Calculated properties

compound  system  method  remark  result
F⁻-induced Si–O bond scission in the SiO2 model cluster Si(OH)F2-OSiH3 in water  no further explicit waters, etchant at 1 mol/L, associative path  ωB97M-V/C-PCM//B3LYP-D4  this method missed its lab check; with so few waters the separated reactants lie too high, so the etchant seems too reactive  Gibbs energy change ΔG for forming the prereaction complex from the separated reactants at 25 °C -59.5 kJ mol⁻¹; Gibbs energy of activation for TS1 measured from the separated reactants (Si-F formation and H transfer, 25 °C) -33.2 kJ mol⁻¹; ΔG(INT) vs. separated reactants (adduct, 25 °C) -93.8 kJ mol⁻¹; Gibbs free energy ΔG at 25 °C of the second transition state, in which the Si–O bond breaks and H is transferred, referenced to infinitely separated reactants 0.9 kJ mol⁻¹; ΔG of the product complex vs. separated reactants (25 °C) -45.9 kJ mol⁻¹
the aqueous oxidation of the Si-C bond of SiF3-CH3 (a cluster model of a low-k organosilicate) by HO2⁻  3 further explicit waters, etchant at 1 mol/L, multistep oxidation  PBE0-D3(BJ)/SMD//B3LYP-D4  this method missed its lab check  Gibbs energy change ΔG for forming the prereaction complex from the separated reactants at 25 °C 34.3 kJ mol⁻¹; ΔG(INT) vs. separated reactants (adduct, 25 °C) -19.0 kJ mol⁻¹; Gibbs energy of the second transition state relative to the separated reactants (Si-O forms, C-O forms, Si-C breaks, O-O breaks and H transfer, 25 °C) 73.4 kJ/mol; ΔG of the product complex vs. separated reactants (25 °C) -374.8 kJ mol⁻¹
breaking of the Si-O bond in a cluster model of SiO2, Si(OSiH3)(OH)2-OSiH3, on reaction with HF2⁻ in the aqueous phase  microsolvated by 3 extra waters, 1 mol/L etchant, associative route  PBE0-D3(BJ)/SMD//B3LYP-D4  this method missed its lab check  Gibbs energy change ΔG for forming the prereaction complex from the separated reactants at 25 °C 11.2 kJ mol⁻¹; Gibbs energy of activation for TS1 measured from the separated reactants (Si-F formation and H transfer, 25 °C) 51.8 kJ mol⁻¹; ΔG for forming the first intermediate, an adduct, from the separate reactants at 25 °C 37.2 kJ mol⁻¹; Gibbs energy ΔG of the 2nd intermediate (addition complex) relative to the infinitely separated reactants at 25 °C 43.8 kJ mol⁻¹; free energy at 25 °C of the third activated complex (cleavage of the Si-O bond) with the separated reactants taken as zero 46.9 kJ mol⁻¹; ΔG of the product complex vs. separated reactants (25 °C) 15.4 kJ mol⁻¹
the aqueous cleavage of the Si-H bond of SiH(SiH3)2-H (a cluster model of silicon) by water  4 further explicit waters, in pure water, associative path  PBE0-D3(BJ)/SMD//B3LYP-D4  this method missed its lab check  Gibbs energy change ΔG for forming the prereaction complex from the separated reactants at 25 °C 24.5 kJ mol⁻¹; ΔG(INT) vs. separated reactants (adduct, 25 °C) 111.8 kJ mol⁻¹; free-energy change at 25 °C on going from the separated reactants to the second transition state (in which Si–H breaks and 2 H transfers occur) 111.5 kJ mol⁻¹; ΔG of the product complex vs. separated reactants (25 °C) -20.5 kJ mol⁻¹
the aqueous oxidation of the Ge-Si bond of GeH(GeH3)2-SiH3 (a cluster model of SiGe) by H2O2  3 further explicit waters, etchant at 1 mol/L, multistep oxidation  r2SCAN-D4/SMD//B3LYP-D4  this method missed its lab check  Gibbs energy change ΔG for forming the prereaction complex from the separated reactants at 25 °C 28.8 kJ mol⁻¹; free energy of TS1 with respect to the isolated reactants at 25 °C (Si–O formation with 2 H transfers) 86.5 kJ mol⁻¹; free energy of the intermediate before bond cleavage with respect to the isolated reactants at 25 °C 82.1 kJ mol⁻¹; Gibbs energy of the second transition state relative to the separated reactants (Ge-O forms, Ge-Si breaks, O-O breaks and 2 H transfers, 25 °C) 86.7 kJ/mol; ΔG of the product complex vs. separated reactants (25 °C) -384.7 kJ mol⁻¹
Si-Si bond cleavage in SiH2(OH)-Si(OH)3 (a cluster model of silicon) by HF2⁻ in aqueous solution  microsolvated by 3 extra waters, 1 mol/L etchant, associative route  PBE0-D3(BJ)/SMD//B3LYP-D4  this method missed its lab check  Gibbs energy change ΔG for forming the prereaction complex from the separated reactants at 25 °C -4.8 kJ mol⁻¹; Gibbs energy of activation for TS1 measured from the separated reactants (Si-F formation and H transfer, 25 °C) 52.6 kJ mol⁻¹; ΔG for forming the first intermediate, an adduct, from the separate reactants at 25 °C 3.4 kJ mol⁻¹; G(TS2) − ΣG(isolated reactants) for the Si–F bond-forming step at 25 °C 82.6 kJ mol⁻¹; Gibbs energy ΔG of the 2nd intermediate (addition complex) relative to the infinitely separated reactants at 25 °C 52.2 kJ mol⁻¹; Gibbs energy of the third transition state relative to the separated reactants (Si-Si breaks, 25 °C) 94.2 kJ/mol
Si-Si bond cleavage in SiH(SiH3)(OH)-SiH3 (a cluster model of silicon) by HF2⁻ in aqueous solution  microsolvated by 3 extra waters, 1 mol/L etchant, associative route  PBE0-D3(BJ)/SMD//B3LYP-D4  this method missed its lab check  Gibbs energy change ΔG for forming the prereaction complex from the separated reactants at 25 °C 17.9 kJ mol⁻¹; free energy of TS1 with respect to the isolated reactants at 25 °C (Si–F formation with 2 H transfers) 57.9 kJ mol⁻¹; ΔG for forming the first intermediate, an adduct, from the separate reactants at 25 °C 42.1 kJ mol⁻¹; ΔG(separated reactants → TS2) for Si–Si bond cleavage at 25 °C 65.1 kJ mol⁻¹; relative Gibbs energy ΔG of INT2 (bond cleaved, incoming group bound to the central atom, 25 °C, separated reactants as zero) 64.5 kJ mol⁻¹; free energy of the third transition state (2 hydrogen transfers) relative to the isolated reactants at 25 °C 63.3 kJ mol⁻¹
the aqueous cleavage of the Si-N bond of Si(OH)3-N(CH3)2 (a cluster model of SiCN) by HF2⁻  3 further explicit waters, etchant at 1 mol/L, associative path  PBE0-D3(BJ)/SMD//B3LYP-D4  this method missed its lab check  Gibbs energy change ΔG for forming the prereaction complex from the separated reactants at 25 °C -13.1 kJ mol⁻¹; Gibbs free energy change at 25 °C from the separated reactants to transition state 1 (Si-F bond-forming step) 21.2 kJ mol⁻¹; ΔG(INT) vs. separated reactants (adduct, 25 °C) -33.4 kJ mol⁻¹; Gibbs free energy ΔG at 25 °C of the second transition state, in which the Si–N bond breaks and H is transferred, referenced to infinitely separated reactants -30.0 kJ mol⁻¹; ΔG of the product complex vs. separated reactants (25 °C) -71.6 kJ mol⁻¹
aqueous oxidation of the Si-Si bond of SiH-Si under the dimer of a nine-atom cage cut from Si(100) and capped with H (a cluster model of silicon) by H2O2  3 additional explicit water molecules, 1 M etchant, stepwise oxidation  ωB97M-V/SMD//B3LYP-D4  this method missed its lab check  Gibbs energy change ΔG for forming the prereaction complex from the separated reactants at 25 °C 26.3 kJ mol⁻¹; free energy of the intermediate before bond cleavage with respect to the isolated reactants at 25 °C 97.6 kJ mol⁻¹; Gibbs free energy of TS2 (Si–O bond formation, Si–Si and O–O bond cleavage, 2 H transfers) relative to the separated reactants at 25 °C 132.3 kJ mol⁻¹; ΔG of the product complex vs. separated reactants (25 °C) -449.8 kJ mol⁻¹
Si-N cleavage reaction in the SiN_x wet etch by aqueous HF (model cluster Si(OH)2F-NHSiH3)  microsolvated by 3 extra waters, 1 mol/L etchant, associative route  DLPNO-CCSD(T)/CBS//B3LYP-D4 plus ωB97M-V/SMD solvation  this method missed its lab check  Gibbs energy change ΔG for forming the prereaction complex from the separated reactants at 25 °C 24.3 kJ mol⁻¹; free energy of TS1 with respect to the isolated reactants at 25 °C (Si–F formation with 2 H transfers) 51.9 kJ mol⁻¹; ΔG for forming the first intermediate, an adduct, from the separate reactants at 25 °C 24.8 kJ mol⁻¹; free energy of the hydrogen-transfer transition state TS2 with respect to the isolated reactants at 25 °C 28.9 kJ mol⁻¹; Gibbs energy ΔG of the 2nd intermediate (addition complex) relative to the infinitely separated reactants at 25 °C -16.3 kJ mol⁻¹; free energy at 25 °C of the third activated complex (cleavage of the Si-N bond) with the separated reactants taken as zero -6.8 kJ mol⁻¹
the aqueous cleavage of the Si-Si bond of SiH(OH)2-SiH3 (a cluster model of silicon) by F⁻  3 further explicit waters, etchant at 1 mol/L, associative path  r2SCAN-D4/SMD//B3LYP-D4  this method missed its lab check  Gibbs energy change ΔG for forming the prereaction complex from the separated reactants at 25 °C 2.9 kJ mol⁻¹; Gibbs free energy change at 25 °C from the separated reactants to transition state 1 (Si-F bond-forming step) 30.2 kJ mol⁻¹; ΔG(INT) vs. separated reactants (adduct, 25 °C) 26.3 kJ mol⁻¹; G_TS2 − ΣG(isolated reactants) at 25 °C (cleavage of the Si–Si bond and transfer of H) 44.0 kJ mol⁻¹; ΔG of the product complex vs. separated reactants (25 °C) -91.1 kJ mol⁻¹
aqueous-phase scission of the silicon–oxygen bond in Si(OH)3-OSiH3 (a molecular model for SiO2) by H2O2 (whose oxygen–oxygen bond stays intact)  microsolvated by 3 extra waters, 1 mol/L etchant, associative route  ωB97M-V/C-PCM//B3LYP-D4  this method missed its lab check  Gibbs energy change ΔG for forming the prereaction complex from the separated reactants at 25 °C 17.9 kJ mol⁻¹; ΔG(INT) vs. separated reactants (adduct, 25 °C) 82.0 kJ mol⁻¹; Gibbs free energy ΔG at 25 °C of the second transition state, in which the Si–O bond breaks and H is transferred, referenced to infinitely separated reactants 88.4 kJ mol⁻¹; ΔG of the product complex vs. separated reactants (25 °C) 43.8 kJ mol⁻¹